According to r2SCAN+rVV10, tetragonal SrBiS2F (P4/nmm, no. 129) has a valence-band separation Ev1 − Ev2 of 0.00 eV.

According to r2SCAN, orthorhombic DyAuAl (Pnma, no. 62) has an ε″ (interband, 0.5 eV) of 52, an ε″ (interband, 0.75 eV) of 35, an ε″ (interband, 1 eV) of 35, an ε″ (interband, 1.25 eV) of 30, an ε″ (interband, 1.5 eV) of 22 and an ε″ (interband, 2 eV) of 16.

According to r2SCAN, tetragonal Na3Tl5 (I4/mmm, no. 139) has a real part ε1 of the complex permittivity for 633 nm light of -20 and an imaginary part of the dielectric function at 633 nm of 6.6.

At the r2SCAN level, monoclinic Ca2CrN2 (C2/m, no. 12) shows a volume per atom of 16 Å³ per atom.

At the r2SCAN level, hexagonal YZn5 (P6/mmm, no. 191) shows an unscreened plasma energy of the conduction electrons of 5.94 eV, a lowest of the three principal unscreened plasma energies of 5.16 eV, a ħω of the lowest plasmon of 13.30 eV, a quasi-static Q_LSPR (−ε1/ε2) at 633 nm of 0.62, a percentage of solar radiation absorbed by an opaque slab of 34 % and a fraction of daylight transmitted by a 10-nm-thick film of 28 %.

According to r2SCAN, tetragonal Sr2PdAu4Sn3 (P-4m2, no. 115) has a mean Bader atomic volume of strontium of 19.9 Å3, a mean Bader atomic volume of palladium of 22.0 Å3, a mean Bader atomic volume of gold of 27.1 Å3 and a mean Bader atomic volume of tin of 23.4 Å3.

At the r2SCAN level, the 119Sn Mössbauer parameters of tetragonal Pt6ZnSn (P4/mmm, no. 123) shows a δIS (Sn, rel. to CaSnO3 or SnO2) of 1.50 mm/s, a quadrupole splitting ΔEQ of Sn of -0.15 mm/s, a Vzz(Sn) of 1.81 ×10²¹ V/m² and an electric field gradient asymmetry η at the tin nucleus of 0.00.

At the r2SCAN level, orthorhombic Ta3WIr4 (Pmmm, no. 47) shows an average QTAIM charge of Ta of 1.39 e, an average QTAIM charge of W of 0.66 e and an average QTAIM charge of Ir of -1.21 e.